Computed values

crystal; space group; theory; result
Yb5Pt3; No. 193; r²SCAN; "wavelength of the reflectance dip 660 nm; reflectance at the local minimum of the reflection spectrum 56 %"
YTi2Ge2; No. 139; r²SCAN; magnetization M 0.00 μB per atom